Calculated properties

At the r2SCAN+rVV10 level, K2DyBiSe4 (P2/m, monoclinic) (remark: 4f levels left out) shows a theoretical least direct gap of 2.27 eV.

At the DFT-r2SCAN level, Ca3Au2Zn2As4 (P-3m1, trigonal) shows an electrons per atom (filled shells, Au 5d) of 9.6, a band centre from the Fermi level (filled shells, Au 5d) of -5.53 eV, an electrons per atom (filled shells, Zn 3d) of 10, a band centre from the Fermi level (filled shells, Zn 3d) of -8.06 eV, an electrons per atom (filled shells, As 4s) of 1.8 and a band centre from the Fermi level (filled shells, As 4s) of -11.70 eV.